DFT results

According to DFT-HSE06, a regular Si-Si bond with added O near the interface of SiO2 on Si(001) (model 3) (1.6 Å into the Si from interface 1) (remark: one site in one model; not checked against measurements) has an E_b(O) at constant q = +1 (vs. free O atom, E_b > 0 means bound) of 6.72 eV, an E_b(O) at constant q = 0 (vs. free O atom, E_b > 0 means bound) of 6.96 eV, an E_b vs. free O atom (E_F = E_V of Si, positive if bound) of 6.96 eV, a binding energy relative to an isolated O atom with the Fermi level at Si midgap (positive = bound) of 6.96 eV and an oxygen binding energy referenced to the free atom for a Fermi level at the silicon conduction band edge (positive when bound) of 6.96 eV.
According to DFT-r2SCAN, a Si dangling bond (backed by three O) with added O near the interface of SiO2 on the polar faces of 4H-SiC (4.6 Å into the amorphous SiO2 from interface 1, the Si face, (0001), of 4H-SiC against SiO2) (remark: one site in one model; the site was built around H, so may be tight; a lower structure may be missing; the passivant also bonds to other atoms; not checked against measurements) has an E_b(O) at constant q = -1 (vs. free O atom, E_b > 0 means bound) of 7.82 eV, an O binding energy relative to the gas-phase atom (positive when bound, E_F midway between the VBM and CBM of 4H-SiC) of 6.21 eV and a BE w.r.t. free O atom (positive = bound, E_F at 4H-SiC CB edge) of 7.71 eV.
According to DFT-r2SCAN, an N vacancy with added O near the interface of Al2O3 on GaN(0001) (1.5 Å into the GaN from interface 1, the Ga face, (0001), of GaN against Al2O3) (remark: one site in one model; the defect moves or rebonds away from this site; includes a wider rearrangement of the stack; not checked against measurements) has an E_b(O) at constant q = +1 (vs. free O atom, E_b > 0 means bound) of 7.09 eV, an O binding energy E_b (free-atom reference, E_F at the GaN VBM, positive = bound) of 5.35 eV, an E_bind(O) (isolated-atom reference, exothermic positive, E_F at midgap of GaN) of 7.09 eV and an energy gain on capture of a neutral O atom from vacuum (Fermi level at the GaN conduction-band minimum, positive if exothermic) of 7.09 eV.